Pb5Ge3O11 [P-6, #174] / r2SCAN shifted to the HSE06 gap / zero-frequency electronic refractive index: 2.06 / electronic contribution to the dielectric constant: 4.24 / optical constant n at 589 nm: 2.13 / optical birefringence (λ → ∞): 0.013 / birefringence at a wavelength of 589 nm: 0.013 / Abbe number: 21 [observed: Pb5Ge3O11 (P3): refractive index 2.142 (mean index)]
Cd2Ba5As4O2 [C2/m, #12] / r2SCAN+rVV10 / m*_DOS (electrons): 0.74 m_e / conduction-band effective DOS at 300 K: 1.6e+19 cm⁻³ / splitting between the lowest and second-lowest conduction bands: 0.62 eV / effective mass of holes: 0.48 m_e / valence-band density-of-states effective mass: 0.65 m_e / N_V (300 K): 1.3e+19 cm⁻³
Ni2MnAl [P4/mmm] / r2SCAN meta-GGA / magnitude of the Mn quadrupole coupling constant: 18.1 MHz / Mn NQR frequency ν_NQR (highest line): 5.43 MHz / electric field gradient V_zz at Al: 0.96 ×10²¹ V/m² / asymmetry parameter of the electric field gradient at Al: 0.00 / magnitude of the Al quadrupole coupling constant: 3.40 MHz / Al NQR frequency ν_NQR (highest line): 1.02 MHz
Sc4Pt2Cu [R-3m] / r2SCAN meta-GGA / electric field gradient V_zz at Cu: 0.38 ×10²¹ V/m² / asymmetry parameter of the electric field gradient at Cu: 0.00 / magnitude of the Cu quadrupole coupling constant: 2.03 MHz / Cu NQR frequency ν_NQR (highest line): 1.02 MHz
CoZnGe [P4/nmm] / r2SCAN meta-GGA / mean Bader basin volume V_Bader of Co: 11.6 Å3 / mean Bader basin volume V_Bader of Zn: 12.8 Å3 / mean Bader basin volume V_Bader of Ge: 16.8 Å3
CoSrTeO6 [C2, #5] / r2SCAN + spin-orbit coupling / MCA constant: 0.29 MJ/m³ / magnetocrystalline anisotropy energy: 0.22 meV per magnetic atom
CuThPO [P4/nmm, #129] / r2SCAN meta-GGA / Th 6d electron count per atom (filled states): 1.9 / occupied Th 6d band center relative to the Fermi level: -5.06 eV / Th 5f electron count per atom (filled states): 0.7 / occupied Th 5f band center relative to the Fermi level: -3.71 eV / Cu 3d electron count per atom (filled states): 9.7 / occupied Cu 3d band center relative to the Fermi level: -3.57 eV
KSrUBr6 [P-31c] / r2SCAN+U / electric field gradient V_zz at K: 0.199 ×10²¹ V/m² / asymmetry parameter of the electric field gradient at K: 0.00 / magnitude of the K quadrupole coupling constant: 0.290 MHz / K NQR frequency ν_NQR (highest line): 0.145 MHz / electric field gradient V_zz at Sr: 1.29 ×10²¹ V/m² / asymmetry parameter of the electric field gradient at Sr: 0.00
Ca3P2 [P-3m1, #164] / r2SCAN+rVV10 / in-plane (ab) electron effective mass: 0.93 m_e / electron effective mass along [001]: 0.67 m_e
Na3ScP2O8 [C2/m, #12] / r2SCAN shifted to the HSE06 gap / zero-frequency electronic refractive index: 1.62 / electronic contribution to the dielectric constant: 2.61 / optical constant n at 589 nm: 1.63 / optical birefringence (λ → ∞): 0.023 / birefringence at a wavelength of 589 nm: 0.025 / Abbe number: 63
Ba3Sb2P [P-62m, #189] / r2SCAN+rVV10 / slope of E_g versus pressure: -0.2 meV/GPa / computed volumetric deformation potential of the energy gap: 0.01 eV / computed a_V (lowest direct gap): 0.43 eV / incompressibility K: 34.2 GPa
Ga3Ag6Mg2 [P-1, #2] / r2SCAN meta-GGA / partial DOS of Ag 4d states at E_F per eV and Ag atom: 0.043 / partial DOS of Ga 4s states at E_F per eV and Ga atom: 0.083 / partial DOS of Ga 4p states at E_F per eV and Ga atom: 0.42
V3GaNiSe8 [R3m, #160] / r2SCAN meta-GGA / magnitude of the Ga quadrupole coupling constant: 1.38 MHz / Ga NQR frequency ν_NQR (highest line): 0.692 MHz / electric field gradient V_zz at V: -1.76 ×10²¹ V/m² / asymmetry parameter of the electric field gradient at V: 0.86 / magnitude of the V quadrupole coupling constant: 2.21 MHz / V NQR frequency ν_NQR (highest line): 0.437 MHz
Ga2Pd4ZrSc [P-6m2, #187] / r2SCAN meta-GGA (remark: metallic, and in good metals electrons carry most of the heat) / electronic thermal conductivity from the Wiedemann–Franz law at 300 K: 22 W/m·K / ratio of bulk modulus to shear modulus: 3.43 / longitudinal speed of sound: 4.86 km s⁻¹ / speed of sound (transverse waves): 2.23 km s⁻¹ / average speed of sound: 2.51 km s⁻¹ / characteristic Debye temperature Θ: 290 K / minimum lattice thermal conductivity: 0.78 W/m·K
V4SnS8 [F-43m, #216] / r2SCAN shifted to the HSE06 gap / direct-transition absorption coefficient α(589 nm): 8.4 per μm / ideal solar cell efficiency for a 0.5 μm thick absorber with direct absorption only: 30.4 %
Cs2TiIBr5 [I4mm] / HSE06 hybrid DFT / computed E_g: 2.15 eV
Zr2Rh3Si [R-3m] / r2SCAN meta-GGA / R(450 nm): 55 % / R(550 nm): 59 % / R(633 nm): 60 % / R(650 nm): 61 %
Zr7N8 [P-1, #2] / r2SCAN meta-GGA / C44: 151 GPa / C55: 161 GPa / C66: 152 GPa / C14: 1.9 GPa / C15: -16.2 GPa / C16: -10.6 GPa
Cr2Ga4O9 [P-3c1, #165] / r2SCAN+U / mean Bader basin volume V_Bader of Ga: 7.1 Å3 / mean Bader basin volume V_Bader of Cr: 7.7 Å3 / mean Bader basin volume V_Bader of O: 11.3 Å3
C15H10N4 [P-1, #2] / r2SCAN+rVV10 / heat of formation: 0.20 eV per atom
InSb2Te4 [R-3m, #166] / r2SCAN+rVV10 / bulk modulus B: 35 GPa
CeLiCs2F6 [Fm-3m, #225] / r2SCAN+U / Ce atomic magnetic moment μ(Ce): 0.94 μ_B
V3Co [Pm-3n] / r2SCAN meta-GGA / partial DOS of V 3d states at E_F per eV and V atom: 0.45 / partial DOS of Co 3d states at E_F per eV and Co atom: 0.48
GdSi2 [I4_1/amd, #141] / r2SCAN meta-GGA / energy width ΔE of the hyperbolic window: 0.00 eV / average interband ε₂ between 800 and 2500 nm: 48
AlRu6Si5 [Immm, #71] / r2SCAN meta-GGA / ε_2 at 0.5 eV excluding the intraband (Drude) term: 18 / ε_2 at 0.75 eV excluding the intraband (Drude) term: 6.2 / ε_2 at 1 eV excluding the intraband (Drude) term: 2.7 / ε_2 at 1.25 eV excluding the intraband (Drude) term: 3.0 / ε_2 at 1.5 eV excluding the intraband (Drude) term: 4.3 / ε_2 at 2 eV excluding the intraband (Drude) term: 9.1
AlScB4 [Cmmm, #65] / r2SCAN meta-GGA / Fermi-level density of states: 0.14 per eV per atom
AlLa5 [Cmmm, #65] / r2SCAN meta-GGA / unscreened Drude plasma energy: 3.46 eV / lowest of the three principal unscreened plasma energies: 3.26 eV / lowest plasmon excitation energy: 10.00 eV / negative of the ratio of the real to the imaginary part of the permittivity at 633 nm: 0.73 / α_s (opaque sample): 28 % / visible transmittance T_vis at a film thickness of 10 nm: 20 %
Re2O4Cl5 [P1, #1] / r2SCAN+rVV10 shifted to the HSE06 gap / zero-frequency electronic refractive index: 2.02 / electronic contribution to the dielectric constant: 4.07 / optical constant n at 589 nm: 2.11 / optical birefringence (λ → ∞): 0.126 / birefringence at a wavelength of 589 nm: 0.175 / lowest photon energy with direct absorption coefficient α_dir ≥ 1 μm⁻¹: 2.83 eV
Ga2RhSc3 [P4/mmm, #123] / r2SCAN meta-GGA / volume-specific absorption cross-section σ_abs/V of a small sphere in H₂O (400–700 nm): 16 μm²/μm³ / volume-specific absorption cross-section σ_abs/V of a small sphere in H₂O (700–1350 nm): 4.1 μm²/μm³
Y8Sb4AsSe3 [R-3m, #166] / r2SCAN+rVV10 / ε_2 at 3 eV excluding the intraband (Drude) term: 9.5 / ε_2 at 5 eV excluding the intraband (Drude) term: 8.5
CoYb2H5 [I4mm, #107] / r2SCAN meta-GGA / Fermi-level spin polarization: 98 %
MgLiNaSe2 [P3m1, #156] / r2SCAN + spin-orbit coupling / Δ_SO: 0.32 eV / valence-band spin splitting: 0.00 meV / conduction-band spin splitting: 0.00 meV